First-principles data

* wurtzite aluminum nitride [#186], substitutional Cr on the Al site (Cr(Al)), charge 0, spin 3/2, about Cs symmetry, nucleus: Al with 4 N at 1.88 to 1.90 Å, 3.03 Å from the atom with the most spin, mean of 2 alike: DD-PBE0 on HSE06 geometries ²⁷Al nuclear quadrupole coupling constant (NQCC) 1.88 MHz, net unpaired spin inside the atomic Voronoi polyhedron 0.004 electrons
* α-alumina [#167], Ga–H defect pair (Ga(Al)–H(i)), charge 0, spin 1/2, about C3 symmetry, nucleus: Al with 6 O at 1.89 to 1.96 Å and 1 H at 1.96 Å, 1.96 Å from the atom with the most spin: DFT-HSE06 (remark: this charge is never the stable one) ²⁷Al nuclear quadrupole coupling constant (NQCC) 0.65 MHz, net unpaired spin inside the atomic Voronoi polyhedron 0.001 electrons, N_s↑ − N_s↓ in the atom's PAW sphere -0.003 electrons, spin-up minus spin-down p occupation in the atom's PAW sphere -0.002 electrons, d-orbital spin population in the atom's PAW sphere 0.004 electrons